First-principles data

Compound	Space group	Case	Theory	Remark	Result
cubic BN	-	Ca_B	DD-RSH-CAM	this charge state isn't settled	shortest Ca–N bond length, q = -1 1.94 Å; displacement of Ca from the lattice site in charge state -1 0.03 Å
ScAl7N8	Cm	Ca on Sc's site, an ordered alloy	r²SCAN	-	shortest Ca–N bond length, q = 0 2.17 Å; displacement of Ca from the lattice site in charge state 0 0.12 Å
GaAl₇N₈	#8	Ca_Ga, an ordered alloy	DD-RSH-CAM	-	shortest Ca–N bond length, q = -1 2.18 Å; displacement of Ca from the lattice site in charge state -1 0.04 Å